Calculated properties

LDA run on HfZrI4Cl2 [C2, monoclinic], biaxial ε_∥ = +2%, (001) plane finished: energy relative to the unstrained structure = 1.410 meV atom⁻¹, mean in-plane stress (negative in compression) = 0.433 GPa